Simulation summary

* LaRuF₇ [P2₁2₁2₁, orthorhombic]: r²SCAN+rVV10 (remark: the magnetic order is undecided) largest atomic moment 1.15 μB, magnetisation 0.20 T, lead of parallel spins over the best other order 0.0 meV per magnetic atom